Simulation summary

crystal & symmetry & theory & remark & result \\
\hline
K1 La1 Se2 & No. 194 & r2SCAN & - & hole effective mass mh* harmonically averaged over directions 1.186 m0 \\
Al1 Li1 Se4 Zn2 & No. 121 & optB88-vdW & - & hole effective mass mh* harmonically averaged over directions 0.447 m0 \\
Al4 As2 N1 Sb1 & No. 82 & TASK & doubtful & hole effective mass mh* harmonically averaged over directions 0.373 m0 \\
Be1 S4 Zn3 & No. 215 & r2SCAN & - & hole effective mass mh* harmonically averaged over directions 0.478 m0; highest phonon frequency at q = 0 for the cell used in the calculation 489.9 cm⁻¹ \\
Ag1 F6 K1 Pt1 & No. 149 & LDA & doubtful: it relaxed to a cell whose proportions differ from the given one's by over 8% & hole effective mass mh* harmonically averaged over directions 7.019 m0 \\
Br1 I1 S2 Sc2 & No. 25 & r²SCAN+rVV10 & - & hole effective mass mh* harmonically averaged over directions 0.476 m0 \\
Cu2 S1 Te3 Y2 & No. 8 & r2SCAN & - & hole effective mass mh* harmonically averaged over directions 0.254 m0; G_VRH 30.51 GPa; Young's modulus (Voigt–Reuss–Hill average) 77.87 GPa; highest phonon frequency at q = 0 for the cell used in the calculation 277.7 cm⁻¹; E_mix (ref. YCuS2 and YCuTe2, both P3m1) 52.28 meV/atom; ν_VRH 0.276 \\
Cs1 Na1 P2 Zn2 & No. 99 & PBEsol & - & hole effective mass mh* harmonically averaged over directions 0.444 m0; G_VRH 12.60 GPa; Young's modulus (Voigt–Reuss–Hill average) 32.43 GPa; second-order elastic constant C11 84.21 GPa; second-order elastic constant C12 9.84 GPa \\
F1 I3 & No. 36 & rVV10 & - & hole effective mass mh* harmonically averaged over directions 1.366 m0 \\
Cd2 S1 Se1 Te2 Zn2 & No. 42 & r2SCAN & - & hole effective mass mh* harmonically averaged over directions 0.249 m0; highest phonon frequency at q = 0 for the cell used in the calculation 262.4 cm⁻¹; E_mix (ref. Cd4SSeTe2 and Zn4SSeTe2, both I-42m) 13.27 meV/atom \\
Ba4 Cl1 Sb1 Te2 & No. 139 & MS1 & - & hole effective mass mh* harmonically averaged over directions 0.436 m0 \\
Be1 Cd3 Se1 Te3 & No. 160 & MS2 & - & hole effective mass mh* harmonically averaged over directions 0.356 m0 \\
Na2Li2SrP2 & R-3m & LDA & - & hole effective mass mh* harmonically averaged over directions 0.414 m0 \\
Ga1 Ir1 Ti1 Zn1 & No. 216 & TM & - & hole effective mass mh* harmonically averaged over directions 0.526 m0 \\
Pb3 Pt4 Si1 Ti4 & No. 25 & r2SCAN & - & hole effective mass mh* harmonically averaged over directions 0.661 m0 \\
CaPb2F6 & Immm & N12 & - & hole effective mass mh* harmonically averaged over directions 3.287 m0 \\
Al2 Ga1 In1 O6 & No. 164 & r2SCAN & - & hole effective mass mh* harmonically averaged over directions 1.499 m0 \\
As4 Au4 Ge1 Sn3 & No. 1 & HSE06 & - & hole effective mass mh* harmonically averaged over directions 0.204 m0; E_mix (ref. AuSnAs and AuGeAs, both C2) 7.126 meV/atom \\
Cd1 Ge1 K2 S4 & No. 5 & PBEsol & - & hole effective mass mh* harmonically averaged over directions 0.919 m0; G_VRH 9.93 GPa; Young's modulus (Voigt–Reuss–Hill average) 26.46 GPa; ν_VRH 0.332; aggregate compressional wave velocity VP 3.580 km/s \\
Ca1 Ga2 O4 & No. 63 & LDA & - & hole effective mass mh* harmonically averaged over directions 1.153 m0 \\
Ba4 Bi1 O8 Ta1 & No. 65 & r²SCAN+D3(BJ) & doubtful & hole effective mass mh* harmonically averaged over directions 0.659 m0 \\
Hg1 Li2 S1 Se3 Sn1 & No. 8 & PBEsol & - & hole effective mass mh* harmonically averaged over directions 0.362 m0; G_VRH 13.21 GPa; Young's modulus (Voigt–Reuss–Hill average) 35.26 GPa; ν_VRH 0.335; aggregate compressional wave velocity VP 3.243 km/s \\
Ca6 O2 Se3 & No. 12 & r2SCAN & doubtful: the gap is so narrow that the bands may be inverted & hole effective mass mh* harmonically averaged over directions 0.800 m0 \\
Al1 La1 S6 Sb2 & No. 160 & MS1 & - & hole effective mass mh* harmonically averaged over directions 2.327 m0 \\